First-principles data

At the MACE-MPA-0 (machine-learned potential) level, SiGeS4 in P2221 shows a relative energy vs. I4̄ ordering of 3.634 meV/atom. According to HSE06+D3, NOClF4 in I4cm (at 2 GPa) has a calculated Eg of 3.82 eV. According to r2SCAN, Bi2WO6 in C2/m (-3% biaxial strain in the (100) plane, other dimensions held) (remark: doubtful) has an electron effective mass m* of 2.15 m₀. At the LDA level, F in R-3m (at 4 GPa) (remark: doubtful) shows a hole eff. mass (directional harmonic avg.) of 3.018 m₀. At the PET-OMat-S (machine-learned potential) level, Sr₂NiO₂ClI in I4mm (remark: doubtful: it relaxed to a cell whose proportions differ from the given one's by over 8%; without LO-TO splitting) shows a top zone-centre optical mode of 461 cm-1. At the SevenNet-l3i5 (machine-learned potential) level, Cs₅AuO₂Te in P4/mmm (-1.5% uniaxial strain parallel to [001]) shows an average volume per atom of 40.2 Å^3/atom. According to PET-OMat-S (machine-learned potential), SnS in P4/nmm (P4/nmm before relaxation) (remark: doubtful: it includes the strain energy of another functional's geometry) has an E_f of -0.33 eV/atom. In experiments on SnS (Pnma), the formation enthalpy is -100 kJ/mol (298 K). At the HSE06+D3 level, α-CF₄ (at 1 gigapascals) (remark: doubtful) shows a hole eff. mass (directional harmonic avg.) of 7.783 m₀. According to LDA, ZnInF₆ in R3̄ (+2.4% uniaxial strain parallel to [0001]) has an average DOS within approximately ±0.2 eV of the Fermi level of 1.350 states/eV per atom. At the r2SCAN level, CrNi₅C₂N₂ in Cm (at 6 gigapascals) shows a lattice constant a of 9.479 angstrom, a length of lattice vector b of 2.694 angstrom, a lattice constant c of 6.682 angstrom, a density of 7.760 g/cm^3, an average nearest-neighbor distance of 1.926 angstrom and a shortest center-to-vertex distance in the N coordination polyhedron of 1.892 angstrom. At the HISS level, RbRaF₆ in P3 (remark: doubtful: it includes the strain energy of another functional's geometry) shows a relative energy vs. Pm3̄ ordering of -241.3 meV/atom. At the vdW-DF-cx level, VRuPd2 in P4/mmm (on the lattice of VRuCo2) shows an average DOS within approximately ±0.2 eV of the Fermi level of 0.687 states/eV per atom and a Fermi velocity averaged over the Fermi surface of 3.789 10⁵ m/s. According to BEEF-vdW, CrTe₅ in Cmcm has an average DOS within approximately ±0.4 eV of the Fermi level of 0.457 states/eV per atom, a degree of spin polarisation around EF of 63.49 % and a maximum atom-resolved spin moment of 2.627 Bohr magnetons. At the r2SCAN level, Ni3GeTe4 in I-42m shows an E_f of -0.09 eV/atom. At the r²SCAN-L level, Na₂HfF₆ in Immm shows a calculated Eg of 6.67 eV. According to HSE06@PBE, Lu₂AlNbO₇ in Cm has a calculated Eg of 6.23 eV.